Calculated properties

crystal	space group	case	theory	remark	result
Sr2SnO4	P42/ncm	-	r²SCAN	-	electron polaron coupling constant α 2.04; stabilisation energy of the electron polaron 120 meV; electron polaron mass 0.59 m_e; hole Fröhlich coupling constant 5.05; hole polaron binding energy 312 meV; average longitudinal optical (LO) phonon energy 57 meV
Ba2ZnSe3	Pnma	at 600 K	r2SCAN+rVV10	-	frequency ω at which the normalized cumulative κ$_L$ reaches 50% 37 1/cm; frequency ω at which the normalized cumulative κ$_L$ reaches 90% 89 1/cm
In1 Sc1 Te3	No. 36	-	r2SCAN+rVV10	-	formation enthalpy -0.91 eV/atom
CaI$_2$·2H$_2$O	No. 12	-	r2SCAN+rVV10	-	phonon free energy F$_{ph}$(50 K) 151 meV/atom; phonon free energy F$_{ph}$(100 K) 146 meV/atom; phonon free energy F$_{ph}$(200 K) 129 meV/atom; phonon free energy F$_{ph}$(298 K) 104 meV/atom; phonon free energy F$_{ph}$(600 K) -4 meV/atom; phonon free energy F$_{ph}$(1000 K) -194 meV/atom
uranyl selenite (UO$_2$(SeO$_3$))	No. 11	electrons	r2SCAN + spin-orbit coupling	The electrons are so heavy that they may hop rather than move in bands, which the calculation assumes	S at carrier concentration 1e+18 cm⁻³ and T = 900 K -873 uV/K; S at carrier concentration 1e+19 cm⁻³ and T = 900 K -675 uV/K; S at carrier concentration 1e+20 cm⁻³ and T = 900 K -476 uV/K; S at carrier concentration 1e+21 cm⁻³ and T = 900 K -276 uV/K
P2 Se6 Sr2	No. 14	-	r2SCAN+rVV10 and r2SCAN	-	frequency of the strongest IR mode 448 1/cm; integrated molar absorption coefficient of the strongest IR band 370 km/mol; sum of IR intensities 1544 km/mol; highest polar LO phonon frequency 479 1/cm
Be1 Mg1 S2	No. 122	-	r²SCAN	-	Raman shift of the strongest line 301 1/cm; area percentage of the strongest Raman peak 53; Raman efficiency (strongest line) 71 ×10⁻⁹ per cm per sr; differential Raman cross section per unit volume summed over all lines 130 ×10⁻⁹ per cm per sr; directionally averaged high-frequency permittivity 4.36
stannite copper cadmium germanium sulfide	-	-	r²SCAN	-	electron polaron coupling constant α 0.250; stabilisation energy of the electron polaron 7.9 meV; electron polaron mass 0.15 m_e; hole Fröhlich coupling constant 0.604; hole polaron binding energy 19 meV; average longitudinal optical (LO) phonon energy 31 meV
O3-NaRhO2	R-3m	at 300 K	r²SCAN	-	cubic anharmonicity of the forces at classical thermal amplitudes as a percentage of the harmonic term 15; % of heat-carrying phonon scattering from 4ph processes 13; percentage of lattice thermal conductivity from wave-like tunnelling 0.00
Ag1 As1 Pt1 S2	No. 36	-	HSE06 + spin-orbit coupling	-	intrinsic thermopower at 600 K with a scattering rate proportional to the density of states -79 uV/K; intrinsic thermopower at 900 K with a scattering rate proportional to the density of states 9 uV/K
Mg2 Mn1 S6 Sc2	No. 12	-	r²SCAN	-	mean on-site force constant Φ$_{ii}$ of Mg 71 N/m; mean on-site force constant Φ$_{ii}$ of Mn 66 N/m; mean on-site force constant Φ$_{ii}$ of Sc 133 N/m; mean on-site force constant Φ$_{ii}$ of S 113 N/m
Nb1 O24 P6 Sb3	No. 146	-	r²SCAN	-	electronic contribution to the dielectric constant 3.20; ionic dielectric constant ε$_{ion}$ 7.00; refraction index 1.79; optical anisotropy Δn 0.026; normal-incidence reflectivity from ε$_∞$ 0.080; optical polarizability 47.6 Å³ per formula unit